formula & symmetry & case & functional & result & measured \\
\hline
GeS2 & Cmce & no spin & r²SCAN+rVV10 & ρ 3.17 g/cm3; cohesion energy 3.79 eV/atom & GeS2 (orthorhombic, Fdd2): density 3.01 g/cm³; GeS2 (phase not stated): cohesive energy 3.63 eV per atom (heats of formation) \\
In$_2$GeSe$_4$ & C2/m, #12 & (40$\bar{1}$) slab & r²SCAN+rVV10 & surface formation energy 0.36 J/m^2 & - \\
FrFe$_2$Cl$_7$ & P$\bar{1}$, #2 & - & r²SCAN+U & formation energy -1.31 eV/atom & - \\
Be$_2$AlO$_2$N & R3m, #160 & - & AFQMC on cohesion (against r²SCAN) & AFQMC correction to the cohesive energy -0.08 eV/atom & - \\
Sr$_2$B & I4/mmm, #139 & - & r2SCAN & ρ 2.65 g/cm3; cohesion energy 3.24 eV/atom & - \\
Ti$_3$CdC$_2$ & P$\bar{3}$m1, #164 & - & r2SCAN & shear strain at maximum shear stress 14 %; (001)[100] ideal shear strength 5.5 GPa & - \\
Pt2GaSe5F & P-1 & - & r²SCAN+rVV10 & ρ 7.89 g/cm3; energy relative to the most stable decomposition products 36 meV/atom; cohesion energy 4.12 eV/atom & - \\
ordered CrSn$_{0.5}$Ge$_{0.5}$ & P$\bar{3}$m1, #164 & - & r2SCAN & total magnetic moment per atom 0.00 μB/atom & - \\
Ca6NbO8 & Fm-3m & - & r2SCAN & mean atomic volume 14.3 Å3/atom & - \\
WFeB & Pnma, #62 & (001) slab & r2SCAN & surface formation energy 3.25 J/m^2 & - \\
SrY$_2$NiO$_5$ & Pbcm, #57 & - & r²SCAN+U & mean atomic volume 14.1 Å3/atom & - \\
CuSiO$_3$ & P4/m, #83 & - & r²SCAN+U+rVV10 & total magnetic moment per atom 0.00 μB/atom & - \\
HfZn$_3$ & P6$_3$/mmc, #194 & - & r2SCAN & ρ 9.94 g/cm3; energy relative to the most stable decomposition products 8 meV/atom; cohesion energy 2.93 eV/atom; DOS at E$_F$ 0.45 per eV per atom & - \\
Sn$_2$VO$_5$ & Pc, #7 & - & r²SCAN+U+rVV10 & mean atomic volume 12.3 Å3/atom & - \\
WBi$_3$ & P3m1, #156 & - & r²SCAN+rVV10 & formation energy 0.05 eV/atom & - \\
WMo$_2$N & C222$_1$, #20 & - & r2SCAN & ρ 12.30 g/cm3; energy relative to the most stable decomposition products 121 meV/atom; cohesion energy 6.16 eV/atom; DOS at E$_F$ 0.59 per eV per atom & - \\